{"formula": "tetragonal MgSiAs2(110) with a cubic Ca(111) overlayer", "xc": "r2SCAN+rVV10", "remark": "this method failed a lab check: work of separation", "work of interfacial separation [J m-2]": 1.65}
{"formula": "crystalline Nb on amorphous HfO2 with 7 O/nm² between them", "xc": "r2SCAN", "remark": "a learned potential made the glass", "separated-electrode WF [eV]": 4.854, "unrelaxed Wad [J m-2]": 2.263}